r2SCAN+rVV10 run on Cs2ZrCl6 (caesium zirconium chloride) [Fm-3m, #225] finished: heat of formation = -2.4 eV/atom; vs expt.: formation enthalpy -1992 kJ/mol (298 K)
r2SCAN+U run on Mn2SrO3 [Immm, #71] finished: heat of formation = -2.3 eV/atom
r2SCAN run on Li9Sm3Hg4 [C2] finished: heat of formation = -0.3 eV/atom
r2SCAN+rVV10 run on MnSiF6 (manganese fluosilicate) [R-3, #148] finished: heat of formation = -3.3 eV/atom
r2SCAN run on ZrBiO3F3 [R3, #146], nonmagnetic calculation finished: heat of formation = -2.4 eV/atom
PBE run on Na2MnVO4 [Pc] finished: heat of formation = -1.9 eV/atom
PBEsol run on Fe4ZrP2 [P4_2/mnm, #136] finished: heat of formation = -0.8 eV/atom
r2SCAN+rVV10 run on VO(PO4) [P4/nmm] finished: heat of formation = -2.5 eV/atom; vs expt.: VO(PO4) (phase not stated): formation enthalpy -2.4556 eV/atom (298 K)